According to PBEsol, PbSiP2 [I-42d] has a density of states within about 0.2 eV of the Fermi level of 0.023 states/eV per atom. At the N12 level, SiC [P-4m2] shows a density of states within about 0.2 eV of the Fermi level of 0.195 states/eV per atom. At the HSE06 level, MnNiSi [P63/mmc] shows a density of states within about 0.2 eV of the Fermi level of 0.262 states/eV per atom, a spin polarisation near the Fermi level of -15.38 % and a largest spin moment on one atom of 4.043 μB. According to r2SCAN, ordered ScSn0.75Ge0.25 [Pmm2] (uniaxial strain ∥ [001]: -2%) has a density of states within about 0.2 eV of the Fermi level of 0.545 states/eV per atom, an energy relative to the unstrained cell of 5.102 meV/atom and a uniaxial stress, positive in tension of -3.478 GPa. At the MGGAC level, Zr3SiP [Cmcm] shows a density of states within about 0.2 eV of the Fermi level of 0.657 states/eV per atom. At the PBEsol level, Sc4ZnCuGa2 intermetallic [P4/mmm] shows a density of states within about 0.2 eV of the Fermi level of 0.783 states/eV per atom. At the rev-vdW-DF2 level, titanium zirconium vanadium sulfide (TiZrVS6) [P3m1] shows a density of states within about 0.2 eV of the Fermi level of 0.253 states/eV per atom, a spin polarisation near the Fermi level of 59.84 % and a largest spin moment on one atom of 1.075 μB. At the WC level, lanthanum oxide (La4O3) [I4/mmm] shows a density of states within about 0.2 eV of the Fermi level of 0.716 states/eV per atom. According to WC, Ga4NP2As [P3m1] has a density of states within about 0.2 eV of the Fermi level of 0.066 states/eV per atom. At the WC level, IrPt2PdSi4 [Pm] (-1% biaxial strain in the (010) plane) shows a density of states within about 0.2 eV of the Fermi level of 0.237 states/eV per atom. At the BEEF-vdW level, V3Cr2 [R-3m] (on the lattice of V3Mo2) shows a density of states within about 0.2 eV of the Fermi level of 1.272 states/eV per atom. At the HSE12s level, HgSbAs [P3m1] shows a density of states within about 0.2 eV of the Fermi level of 0.249 states/eV per atom.